First-principles data

[r2SCAN+rVV10] TaOF3 (Cmcm): volumetric mass density = 6.61 g/cm³, signed distance to the hull of all other phases (positive above) = 24 meV atom⁻¹, E_coh per atom = 6.19 eV/atom
[r2SCAN] orthorhombic Al4 Sr1 Tb1 (Imm2): volumetric mass density = 4.27 g/cm³, signed distance to the hull of all other phases (positive above) = 92 meV atom⁻¹, density of states at the Fermi level = 0.41 per eV per atom
[r2SCAN+rVV10] gamma-Ge3N4: volumetric mass density = 6.60 g/cm³, signed distance to the hull of all other phases (positive above) = 78 meV atom⁻¹, E_coh per atom = 4.63 eV/atom [experimental value: density = 6.57 g/cm³ (γ, spinel)]
[r2SCAN] La3CuO5 (R3m): volumetric mass density = 5.95 g/cm³, E_coh per atom = 6.44 eV/atom
[r2SCAN] orthorhombic As4 Cd1 P10 Pb1 (Pnma): volumetric mass density = 3.98 g/cm³, signed distance to the hull of all other phases (positive above) = 20 meV atom⁻¹, E_coh per atom = 3.14 eV/atom
[r2SCAN] trigonal Eu1 Ga1 H1 Si1 (P3m1): volumetric mass density = 6.00 g/cm³, signed distance to the hull of all other phases (positive above) = -5 meV atom⁻¹, E_coh per atom = 3.56 eV/atom, density of states at the Fermi level = 0.07 per eV per atom
[r2SCAN] tetragonal Ga3 Ir1 Th1 (I4mm): volumetric mass density = 10.91 g/cm³, signed distance to the hull of all other phases (positive above) = 35 meV atom⁻¹, E_coh per atom = 5.04 eV/atom, density of states at the Fermi level = 0.44 per eV per atom
[r2SCAN] monoclinic K2 Re3 Se6 (C2/c): volumetric mass density = 6.77 g/cm³, signed distance to the hull of all other phases (positive above) = -132 meV atom⁻¹, E_coh per atom = 4.39 eV/atom